Compound  Symmetry  System  Theory  Remark  Result
(100) Ag5 Au1 Zn6 surface  C2/m  13.5 Å thick film  HSE06 hybrid DFT  doubtful: it includes the strain energy of another functional's geometry  surface energy σ 0.86 J/m²
As3 Fe3 Ta1 Ti2  Amm2  -  DFT (PBEsol)  -  DOS within ~0.4 eV of EF 0.842 states/eV per atom; enthalpy of mixing ΔH_mix from the P-62m end members TiFeAs and TaFeAs -10.43 meV/atom
Cl6 In1 Rb1 Sn1  P312  -  PET-OMAD-S (machine-learned potential)  -  formation energy from the elements -1.32 eV per atom
TiNiCu2  P4/nmm  -  EAM (force field)  doubtful: it relaxed to a cell whose proportions differ from the given one's by over 8%  frequency of the lowest Γ-point optical mode (negative values denote imaginary frequencies) 91.86 cm⁻¹